Relaxed structures from a DFT study of interstitial O near the interface of orthorhombic Hf0.5Zr0.5O2(100) on amorphous SiO2

They can include metastable forms and reference structures, such as a clean host or a free molecule. Learned potentials proposed many of the starting structures, and made any amorphous part.

A periodic cell (Hf25O175Si37Zr25, charge -1, net moment 1 μB), relaxed in r2SCAN:
262
Lattice="11.3069 0 0 0.0483 11.343 0 0 0 25.8547" pbc="T T T"
O 9.691 8.065 0
O 6.706 1.312 0.13
O 2.884 6.016 0.138
O 11.216 10.324 0.06
O 5.724 4.351 0.157
O 4.94 7.671 0.239
O 9.295 1.754 0.277
O 0.339 6.815 0.298
O 7.255 8.901 0.304
O 2.483 10.952 0.38
Zr 2.499 1.953 0.928
Zr 9.082 4.138 0.856
Hf 1.044 4.974 0.884
O 3.925 3.664 0.988
Hf 3.574 9.333 1.081
Zr 4.655 5.754 1.217
Zr 11.307 8.635 1.186
Zr 6.805 10.847 1.198
Hf 10.491 0.623 1.442
Hf 5.723 2.759 1.448
Hf 8.225 7.445 1.426
O 4.248 1.311 1.75
O 10.889 3.687 1.772
O 8.748 10.752 1.757
O 6.538 6.313 1.93
O 1.875 8.456 1.863
O 7.663 3.344 2.329
O 5.41 10.091 2.395
O 0.981 1.11 2.475
O 1.945 3.49 2.492
O 8.883 5.651 2.58
O 9.938 7.953 2.556
O 6.468 1.072 2.746
O 3.304 5.647 2.714
O 4.165 7.988 2.679
O 11.031 10.26 2.692
O 0.717 6.153 2.928
O 9.79 1.638 3.11
O 5.324 4.027 3.083
O 7.541 8.614 3.071
O 3.025 10.637 3.066
Zr 4.579 0.466 3.648
Zr 0.245 2.875 3.599
Zr 7.073 5.149 3.621
Zr 2.444 7.357 3.607
Zr 9.256 9.719 3.724
Hf 7.951 1.849 3.988
Hf 3.406 4.116 4.015
Hf 10.316 6.326 3.994
Hf 5.68 8.573 3.954
Hf 1.26 10.905 3.977
O 3.489 1.999 4.418
O 10.327 4.266 4.502
O 5.833 6.538 4.518
O 1.237 8.807 4.503
O 8.092 11.14 4.526
O 0.513 1.306 5.039
O 7.312 3.576 5.045
O 5.09 10.319 5.04
O 2.739 5.838 5.145
O 9.588 8.113 5.064
O 1.681 3.574 5.25
O 8.475 5.853 5.225
O 6.176 1.314 5.337
O 3.949 8.089 5.278
O 10.721 10.408 5.276
O 4.666 4.261 5.738
O 0.173 6.53 5.73
O 6.983 8.837 5.709
O 2.503 11.106 5.71
O 9.172 2.038 5.755
Zr 2.314 1.825 6.276
Zr 9.113 4.106 6.287
Zr 4.582 6.356 6.286
Zr 0.081 8.647 6.263
Zr 6.866 10.912 6.288
Hf 10.377 0.66 6.602
Hf 8.137 7.442 6.587
Hf 3.664 9.688 6.611
Hf 5.865 2.899 6.651
Hf 1.368 5.155 6.66
O 6.439 6.253 7.129
O 1.936 8.574 7.136
O 4.147 1.753 7.183
O 10.955 3.986 7.166
O 8.692 10.858 7.179
O 0.837 1.149 7.602
O 7.63 3.455 7.722
O 3.151 5.674 7.72
O 9.897 7.978 7.655
O 5.411 10.257 7.667
O 11.049 10.238 7.831
O 2.002 3.411 7.95
O 8.792 5.707 7.854
O 4.288 8.002 7.882
O 6.54 1.179 7.988
O 9.772 1.771 8.435
O 5.247 3.97 8.435
O 0.757 6.286 8.358
O 7.525 8.585 8.351
O 3.071 10.834 8.383
Zr 6.948 5.245 8.915
Zr 2.511 7.457 8.887
Zr 9.229 9.765 8.886
Zr 4.752 0.664 8.961
Zr 0.183 2.911 8.953
Hf 1.224 10.853 9.142
Hf 10.214 6.454 9.185
Hf 3.428 4.075 9.348
Hf 5.712 8.732 9.295
Hf 7.938 1.957 9.352
O 5.699 6.635 9.701
O 1.212 8.794 9.659
O 10.311 4.384 9.827
O 3.536 1.995 9.993
O 8.29 11.304 9.986
O 0.643 1.238 10.116
O 9.61 8.188 10.25
O 2.733 5.856 10.278
O 5.166 10.491 10.264
O 7.306 3.73 10.427
O 8.415 6.01 10.415
O 10.72 10.414 10.373
O 6.193 1.487 10.644
O 1.604 3.577 10.636
O 3.897 8.237 10.569
O 11.317 6.58 11.029
O 7.021 8.975 10.968
O 4.662 4.323 11.067
O 2.266 10.859 11.136
O 9.171 2.236 11.158
Zr 2.189 1.582 11.515
Zr 9.052 4.311 11.503
Zr 4.466 6.434 11.465
Zr 0.145 8.701 11.455
Hf 9.998 0.443 11.678
Zr 6.753 10.992 11.689
Hf 8.246 7.589 11.847
Hf 1.243 5.301 11.859
Hf 5.915 3.075 12.114
O 6.399 6.401 12.176
O 1.837 8.258 12.311
Hf 3.363 9.537 12.316
O 10.878 4.025 12.519
O 0.277 1.509 12.621
O 8.476 11.141 12.615
O 3.013 5.841 12.856
O 9.902 8.211 12.895
O 3.481 1.016 12.976
O 8.794 5.837 13.017
O 10.981 10.364 12.965
O 5.177 10.411 13.104
O 6.095 1.296 13.155
O 7.459 3.834 13.246
O 4.63 7.771 13.21
O 1.91 3.307 13.266
Si 0.297 2.905 13.41
O 4.549 3.45 13.599
Si 6.122 7.268 13.59
O 7.306 8.316 13.552
Si 4.801 0.528 13.791
O 0.799 5.881 13.791
Si 10.339 9.307 14.03
Si 7.824 5.176 14.162
O 2.713 9.89 14.191
Si 2.276 6.151 14.341
Si 3.17 3.537 14.39
O 6.505 6.052 14.641
O 0.307 8.748 14.839
O 11.075 2.73 14.877
O 9.196 9.598 15.139
O 2.889 4.908 15.192
O 2.535 7.468 15.219
Si 1.88 8.957 15.194
O 4.757 0.682 15.42
O 2.853 2.368 15.475
O 8.7 4.973 15.505
O 0.355 0.293 15.947
Si 11.08 1.777 16.177
Si 4.084 1.835 16.372
O 9.517 1.596 16.545
O 9.526 7.337 16.472
O 5.042 3.15 16.564
Si 9.208 8.928 16.63
Si 9.412 5.749 16.748
O 1.783 9.575 16.714
O 10.807 4.991 17.08
Si 0.529 10.509 17.136
O 0.555 2.618 17.316
O 7.487 3.026 17.332
O 7.779 9.106 17.428
O 10.438 9.688 17.388
Si 8.706 2.121 17.833
Si 6.035 3.537 17.781
O 3.64 1.386 17.87
Si 11.08 3.776 18.136
O 8.63 5.529 18.131
O 6.095 5.106 18.202
O 0.738 0.041 18.479
O 8.137 0.837 18.614
O 9.731 3.039 18.701
Si 7.072 8.862 18.898
Si 7.344 5.76 19.047
O 5.567 2.668 19.061
O 5.458 8.998 19.18
Si 4.228 1.807 19.342
O 7.325 7.336 19.318
O 0.637 4.278 19.376
O 1.236 6.86 19.655
O 0.611 9.35 19.934
O 7.774 9.909 19.908
Si 8.441 0.007 19.963
Si 0.303 10.918 19.952
O 4.64 0.469 20.118
O 10.053 11.152 20.16
O 3.286 2.647 20.373
Si 1.159 5.41 20.373
O 3.098 8.629 20.399
O 7.491 5.014 20.465
Si 1.541 8.2 20.518
Si 4.698 8.732 20.614
O 2.661 5.105 20.847
O 0.997 0.366 21.121
O 7.923 0.885 21.182
O 5.095 4.325 21.213
Si 3.567 3.905 21.398
O 5.245 7.408 21.371
Si 4.651 0.117 21.706
Si 6.593 4.565 21.738
O 0.216 5.511 21.689
O 5.041 9.892 21.695
O 1.01 7.973 22.034
O 7.211 3.191 22.293
O 3.237 0.386 22.374
Si 7.218 1.589 22.42
O 5.714 1.014 22.517
Si 1.667 0.631 22.552
Si 0.444 6.661 22.823
O 6.511 5.727 22.864
Si 5.503 6.998 22.927
O 3.304 3.699 22.981
O 1.335 2.133 23.052
O 8.065 1.204 23.747
O 4.108 6.687 23.662
O 10.391 6.832 23.668
O 1.209 10.945 23.701
O 1.626 6.292 23.837
O 6.217 8.193 23.784
Si 2.398 2.884 24.061
Si 2.842 6.988 24.668
O 3.221 1.773 24.884
Si 8.005 1.939 25.177
O 7.907 3.523 25.171
O 2.679 8.513 25.159
O 1.722 3.657 25.34
Si 10.166 6.516 25.266
Si 5.896 8.689 25.28
Si 1.175 11.156 25.292
O 10.654 4.867 25.482
O 5.227 10.139 25.597
O 0.633 1.281 25.815
O 8.622 5.992 25.832

A periodic cell (Hf25O175Si37Zr25, charge -1, net moment 1 μB), relaxed in r2SCAN:
262
Lattice="11.3069 0 0 0.0483 11.343 0 0 0 25.8547" pbc="T T T"
O 6.71 1.237 0.054
O 2.91 5.991 0.097
O 9.724 7.974 0.129
O 11.328 10.084 0.127
O 4.964 7.654 0.221
O 9.263 2.18 0.299
O 4.935 4.17 0.338
O 0.428 6.797 0.262
O 7.268 8.803 0.312
O 2.508 10.931 0.364
Zr 9.109 4.185 0.937
Zr 2.375 1.782 0.958
Hf 1.123 4.998 0.96
Hf 3.631 9.322 1.057
Zr 6.922 10.792 1.114
Hf 10.282 0.436 1.328
Hf 5.95 2.807 1.311
Zr 4.637 5.853 1.301
Zr 0.044 8.481 1.349
Hf 8.225 7.396 1.463
O 4.241 1.618 1.743
O 10.936 3.807 1.871
O 6.591 6.162 1.854
O 1.965 8.474 1.893
O 8.681 10.6 2.069
O 5.417 10.072 2.343
O 0.881 1.038 2.407
O 2.018 3.348 2.457
O 7.669 3.342 2.469
O 3.101 5.561 2.592
O 8.888 5.615 2.611
O 6.516 1.036 2.672
O 4.215 7.873 2.66
O 9.893 7.909 2.662
O 10.998 10.213 2.72
O 0.674 6.268 2.901
O 9.746 1.59 3.016
O 5.243 4.077 2.975
O 3.044 10.725 3.011
O 7.5 8.462 3.131
Zr 4.639 0.506 3.557
Zr 0.22 2.79 3.552
Zr 2.455 7.336 3.63
Zr 7.05 5.118 3.652
Zr 9.238 9.658 3.825
Hf 1.251 10.877 3.939
Hf 7.946 1.813 4.003
Hf 3.408 4.052 3.985
Hf 10.298 6.287 4.044
Hf 5.666 8.59 3.958
O 3.506 1.959 4.439
O 10.34 4.223 4.523
O 5.786 6.509 4.494
O 1.236 8.783 4.487
O 8.086 11.12 4.602
O 0.498 1.245 5.011
O 5.069 10.343 5.021
O 7.288 3.549 5.074
O 2.764 5.79 5.099
O 9.585 8.038 5.147
O 1.672 3.526 5.23
O 8.456 5.812 5.241
O 6.162 1.305 5.307
O 3.927 8.082 5.264
O 10.714 10.355 5.302
O 9.186 2.013 5.74
O 4.666 4.228 5.715
O 0.215 6.502 5.728
O 6.96 8.817 5.726
O 2.46 11.057 5.71
Zr 2.312 1.775 6.258
Zr 9.11 4.071 6.293
Zr 4.577 6.331 6.27
Zr 0.088 8.613 6.288
Zr 6.845 10.905 6.295
Hf 10.366 0.62 6.607
Hf 1.375 5.103 6.65
Hf 8.123 7.417 6.616
Hf 3.658 9.679 6.604
Hf 5.854 2.877 6.651
O 6.425 6.212 7.121
O 1.94 8.55 7.136
O 4.137 1.719 7.182
O 10.954 3.969 7.176
O 8.677 10.832 7.203
O 0.821 1.126 7.595
O 7.624 3.426 7.732
O 3.145 5.644 7.698
O 9.901 7.952 7.683
O 5.398 10.229 7.677
O 11.043 10.21 7.841
O 2 3.378 7.949
O 8.785 5.683 7.859
O 4.285 7.973 7.87
O 6.53 1.153 7.981
O 9.763 1.75 8.43
O 5.235 3.942 8.432
O 0.758 6.255 8.351
O 7.517 8.547 8.363
O 3.061 10.816 8.38
Zr 6.94 5.219 8.918
Zr 2.507 7.428 8.879
Zr 9.222 9.739 8.898
Zr 4.742 0.641 8.965
Zr 0.177 2.886 8.951
Hf 1.218 10.829 9.146
Hf 10.216 6.429 9.19
Hf 3.421 4.044 9.349
Hf 5.696 8.71 9.296
Hf 7.93 1.934 9.355
O 5.689 6.609 9.697
O 1.212 8.769 9.658
O 10.306 4.36 9.829
O 3.527 1.97 9.998
O 8.286 11.285 9.993
O 0.633 1.214 10.118
O 2.73 5.829 10.272
O 9.608 8.163 10.263
O 5.152 10.47 10.273
O 7.297 3.709 10.43
O 8.408 5.989 10.413
O 10.714 10.39 10.373
O 6.186 1.465 10.646
O 1.597 3.552 10.639
O 3.89 8.213 10.563
O 11.318 6.558 11.03
O 7.015 8.96 10.966
O 4.656 4.301 11.069
O 2.259 10.839 11.137
O 9.164 2.219 11.154
Zr 2.179 1.559 11.522
Zr 9.045 4.294 11.501
Zr 4.458 6.412 11.462
Zr 0.143 8.68 11.456
Hf 9.993 0.426 11.673
Zr 6.747 10.972 11.695
Hf 8.243 7.575 11.846
Hf 1.24 5.278 11.861
Hf 5.906 3.055 12.121
O 6.391 6.395 12.171
O 1.835 8.239 12.313
Hf 3.36 9.518 12.319
O 10.869 4.011 12.521
O 0.265 1.497 12.627
O 8.474 11.126 12.616
O 3.007 5.826 12.858
O 9.895 8.206 12.901
O 3.471 0.997 12.982
O 8.785 5.827 13.005
O 10.992 10.353 12.953
O 5.171 10.396 13.113
O 6.086 1.28 13.163
O 7.45 3.824 13.249
O 4.62 7.762 13.205
O 1.901 3.291 13.273
Si 0.286 2.893 13.416
O 4.535 3.429 13.601
Si 6.113 7.262 13.585
O 7.3 8.307 13.553
Si 4.792 0.512 13.8
O 0.792 5.867 13.791
Si 10.339 9.312 14.024
Si 7.814 5.173 14.153
O 2.707 9.877 14.193
Si 2.268 6.139 14.343
Si 3.16 3.519 14.4
O 6.49 6.042 14.632
O 0.298 8.746 14.842
O 11.064 2.733 14.884
O 9.202 9.652 15.123
O 2.879 4.896 15.195
O 2.521 7.457 15.223
Si 1.87 8.95 15.199
O 4.744 0.668 15.43
O 2.839 2.352 15.488
O 8.703 5.001 15.49
O 0.366 0.325 15.981
Si 11.072 1.802 16.201
Si 4.079 1.828 16.381
O 9.496 7.395 16.445
O 5.03 3.154 16.525
O 9.509 1.616 16.569
Si 9.197 8.99 16.615
Si 9.404 5.805 16.72
O 1.775 9.578 16.716
O 10.8 5.051 17.06
Si 0.537 10.528 17.155
O 0.535 2.666 17.332
O 7.469 3.079 17.301
O 7.763 9.206 17.393
O 10.433 9.725 17.391
Si 6.013 3.602 17.726
Si 8.682 2.181 17.831
O 3.673 1.404 17.901
Si 11.056 3.841 18.126
O 6.067 5.189 18.072
O 8.614 5.597 18.098
O 0.776 0.038 18.507
O 8.09 0.92 18.631
O 9.701 3.116 18.688
Si 7.291 5.845 18.949
Si 7.052 8.962 18.863
O 5.537 2.806 19.048
O 7.256 7.416 19.222
O 5.445 9.137 19.173
Si 4.246 1.886 19.365
O 0.603 4.361 19.365
O 1.275 6.927 19.682
O 7.809 9.958 19.885
Si 8.43 0.08 19.966
O 0.537 9.385 20.004
Si 0.296 10.967 19.982
O 10.053 11.287 20.142
O 4.743 0.602 20.185
O 3.262 2.694 20.385
O 7.399 5.104 20.365
Si 1.104 5.477 20.389
O 3.077 8.767 20.408
Si 1.538 8.272 20.553
Si 4.686 8.845 20.606
O 2.554 5.112 20.956
O 1.003 0.396 21.16
O 7.879 0.916 21.198
O 5.002 4.443 21.198
O 5.219 7.495 21.327
Si 3.511 3.932 21.444
Si 6.524 4.661 21.645
O 0.114 5.613 21.664
O 5.064 9.973 21.709
Si 4.699 0.203 21.763
O 1.041 8.018 22.077
O 7.148 3.29 22.16
O 3.261 0.453 22.388
Si 7.221 1.717 22.408
Si 1.682 0.623 22.599
O 5.757 1.065 22.629
O 6.509 5.797 22.796
Si 0.435 6.703 22.835
Si 5.488 7.055 22.873
O 3.317 3.667 23.034
O 1.347 2.104 23.163
O 4.105 6.71 23.609
O 8.199 1.57 23.668
O 10.402 6.867 23.712
O 6.226 8.215 23.747
O 1.254 10.86 23.691
O 1.634 6.266 23.804
Si 2.456 2.837 24.142
Si 2.85 6.971 24.637
O 3.268 1.723 24.957
O 2.723 8.497 25.148
Si 8.229 1.31 25.229
Si 10.205 6.487 25.293
Si 5.927 8.663 25.256
Si 1.159 11.003 25.291
O 1.818 3.56 25.503
O 10.689 4.853 25.531
O 5.272 10.113 25.565
O 8.819 11.2 25.623
O 7.353 3.586 25.735
O 0.503 1.106 25.761
O 8.619 5.946 25.796

A periodic cell (Hf25O175Si37Zr25, charge +1, net moment 1 μB), relaxed in r2SCAN:
262
Lattice="11.3069 0 0 0.0483 11.343 0 0 0 25.8547" pbc="T T T"
O 8.842 5.776 0.028
O 2.901 6.038 0.112
O 11.251 10.135 0.064
O 6.661 1.043 0.15
O 4.944 7.646 0.214
O 0.166 6.403 0.316
O 7.266 8.8 0.274
O 9.218 1.771 0.38
O 4.824 4.114 0.414
O 2.472 10.913 0.368
Zr 2.371 1.799 0.941
Zr 9.085 4.016 1.083
Hf 3.567 9.293 1.074
Zr 11.326 8.444 1.191
Hf 1.427 5.038 1.253
Zr 4.67 5.855 1.283
Zr 6.821 10.685 1.269
Hf 10.453 0.502 1.424
Hf 5.858 2.759 1.355
Hf 8.245 7.341 1.404
O 10.981 3.841 1.72
O 4.205 1.572 1.787
O 6.623 6.127 1.796
O 1.893 8.329 1.843
O 8.779 10.668 1.765
O 5.327 10.036 2.411
O 0.899 1.04 2.459
O 2.013 3.332 2.512
O 7.636 3.286 2.459
O 3.086 5.518 2.55
O 9.921 7.857 2.55
O 8.858 5.577 2.649
O 6.453 0.994 2.747
O 4.189 7.836 2.668
O 11.044 10.14 2.671
O 5.25 4.058 2.994
O 0.714 6.173 2.988
O 7.502 8.572 2.986
O 2.998 10.652 3.007
O 9.779 1.654 3.055
Zr 4.575 0.469 3.625
Zr 0.221 2.811 3.617
Zr 7.046 5.094 3.688
Zr 2.45 7.345 3.688
Zr 9.264 9.646 3.724
Hf 7.93 1.779 4.036
Hf 3.438 4.037 4.044
Hf 5.668 8.566 3.979
Hf 1.24 10.859 3.987
Hf 10.288 6.278 4.051
O 3.517 1.972 4.471
O 10.336 4.213 4.502
O 5.814 6.507 4.463
O 1.257 8.781 4.494
O 8.1 11.069 4.51
O 0.5 1.271 5.028
O 5.067 10.317 5.038
O 7.288 3.531 5.067
O 2.783 5.785 5.087
O 9.576 8.059 5.064
O 1.678 3.533 5.247
O 6.197 1.269 5.348
O 8.475 5.797 5.255
O 3.943 8.067 5.268
O 10.723 10.361 5.267
O 9.172 1.99 5.742
O 4.687 4.226 5.723
O 0.203 6.506 5.725
O 6.968 8.787 5.676
O 2.483 11.071 5.695
Zr 2.308 1.786 6.31
Zr 9.102 4.054 6.332
Zr 4.58 6.329 6.312
Zr 0.075 8.616 6.3
Zr 6.857 10.867 6.31
Hf 10.365 0.615 6.63
Hf 8.125 7.406 6.62
Hf 3.653 9.674 6.633
Hf 5.857 2.853 6.69
Hf 1.364 5.112 6.673
O 6.434 6.21 7.109
O 1.932 8.545 7.123
O 4.138 1.718 7.195
O 10.952 3.964 7.166
O 8.688 10.815 7.168
O 0.829 1.112 7.611
O 7.626 3.416 7.732
O 3.144 5.647 7.689
O 9.899 7.938 7.65
O 5.41 10.222 7.677
O 11.039 10.206 7.838
O 8.78 5.675 7.866
O 4.284 7.968 7.867
O 6.529 1.147 7.999
O 1.993 3.381 7.955
O 7.515 8.551 8.328
O 9.764 1.747 8.417
O 5.237 3.94 8.431
O 0.757 6.251 8.351
O 3.062 10.806 8.375
Zr 6.945 5.21 8.945
Zr 2.51 7.426 8.9
Zr 9.214 9.734 8.914
Zr 4.752 0.632 8.998
Zr 0.177 2.882 8.98
Hf 10.217 6.416 9.203
Hf 1.22 10.826 9.168
Hf 5.704 8.701 9.313
Hf 7.936 1.921 9.381
Hf 3.426 4.027 9.379
O 1.211 8.767 9.649
O 5.7 6.605 9.686
O 10.308 4.354 9.829
O 3.525 1.963 9.999
O 8.278 11.273 9.965
O 0.616 1.213 10.137
O 9.613 8.155 10.243
O 2.732 5.821 10.269
O 5.145 10.456 10.288
O 7.303 3.701 10.434
O 8.415 5.98 10.421
O 10.714 10.383 10.377
O 3.896 8.2 10.543
O 1.605 3.545 10.648
O 6.189 1.452 10.66
O 7.037 8.957 10.94
O 11.319 6.551 11.03
O 4.665 4.296 11.067
O 2.263 10.844 11.132
O 9.177 2.21 11.154
Zr 2.182 1.557 11.55
Zr 9.045 4.289 11.525
Zr 4.459 6.406 11.47
Zr 0.152 8.672 11.467
Hf 10.03 0.426 11.692
Zr 6.753 10.963 11.719
Hf 1.242 5.277 11.883
Hf 8.254 7.573 11.856
Hf 5.91 3.051 12.155
O 6.393 6.405 12.165
O 1.854 8.233 12.29
Hf 3.377 9.52 12.324
O 10.874 4.008 12.529
O 8.49 11.121 12.599
O 0.282 1.5 12.652
O 3.018 5.825 12.861
O 9.905 8.21 12.899
O 3.494 1.005 12.98
O 8.788 5.831 13.014
O 11.011 10.346 12.955
O 5.184 10.401 13.125
O 6.103 1.279 13.182
O 4.624 7.777 13.187
O 1.903 3.302 13.291
O 7.459 3.835 13.254
Si 0.288 2.898 13.446
O 7.299 8.328 13.532
O 4.54 3.442 13.605
Si 6.116 7.276 13.581
Si 4.804 0.515 13.823
O 0.805 5.879 13.796
Si 10.358 9.307 14.035
Si 7.819 5.185 14.173
O 2.712 9.888 14.17
Si 3.168 3.531 14.416
Si 2.283 6.149 14.353
O 6.493 6.061 14.628
O 0.325 8.736 14.832
O 11.038 2.738 14.902
O 9.227 9.649 15.134
O 2.892 4.91 15.205
O 2.555 7.473 15.211
Si 1.892 8.96 15.195
O 4.748 0.678 15.446
O 2.855 2.364 15.496
O 8.699 5.014 15.508
O 0.374 0.344 15.978
Si 11.071 1.813 16.23
Si 4.092 1.847 16.401
O 9.533 7.397 16.447
O 5.057 3.163 16.543
O 9.52 1.618 16.636
Si 9.246 8.99 16.633
Si 9.417 5.812 16.739
O 1.813 9.601 16.699
O 10.812 5.057 17.062
Si 0.577 10.548 17.15
O 0.556 2.682 17.341
O 7.488 3.107 17.361
O 7.828 9.2 17.431
O 10.486 9.729 17.394
Si 6.022 3.62 17.762
O 3.653 1.439 17.912
Si 8.702 2.212 17.895
Si 11.091 3.864 18.14
O 6.08 5.208 18.117
O 8.629 5.617 18.119
O 0.841 0.057 18.495
O 8.085 0.979 18.722
O 9.742 3.149 18.729
Si 7.137 8.968 18.904
Si 7.314 5.851 18.991
O 5.516 2.828 19.077
O 5.535 9.184 19.185
O 0.67 4.413 19.348
O 7.301 7.42 19.296
Si 4.217 1.914 19.38
O 1.383 6.988 19.627
O 7.9 9.964 19.925
Si 8.486 0.1 20.012
O 0.562 9.422 20.018
Si 0.35 11.009 19.969
O 10.068 0.011 20.126
O 4.688 0.609 20.183
Si 1.181 5.548 20.344
O 3.146 8.883 20.312
O 3.245 2.717 20.424
O 7.415 5.077 20.399
Si 1.634 8.34 20.49
Si 4.74 8.904 20.588
O 2.617 5.17 20.955
O 1.063 0.449 21.142
O 7.975 0.887 21.303
O 5.049 4.361 21.302
O 5.197 7.525 21.323
Si 3.517 3.954 21.474
O 0.161 5.741 21.598
Si 6.574 4.638 21.7
O 5.098 10.01 21.725
Si 4.693 0.234 21.762
O 1.249 8.076 22.047
O 7.259 3.301 22.276
O 3.281 0.48 22.453
Si 7.251 1.704 22.451
Si 1.698 0.669 22.593
O 5.746 1.137 22.59
O 6.519 5.827 22.81
Si 0.508 6.819 22.76
Si 5.479 7.072 22.853
O 3.259 3.743 23.071
O 1.334 2.128 23.205
O 4.103 6.728 23.619
O 10.486 7.15 23.628
O 6.194 8.245 23.742
O 1.236 10.893 23.671
O 8.092 1.42 23.812
O 1.601 6.3 23.821
Si 2.41 2.912 24.175
O 10.497 4.854 24.297
Si 2.835 6.982 24.616
O 10.115 3.773 24.925
O 3.255 1.801 24.988
Si 10.16 6.511 25.11
O 2.638 8.492 25.168
Si 7.888 1.883 25.315
Si 5.895 8.67 25.251
Si 1.148 11.018 25.259
O 1.771 3.625 25.561
O 5.215 10.089 25.647
O 7.387 3.373 25.709
O 0.545 1.132 25.786
O 9.683 7.972 25.84
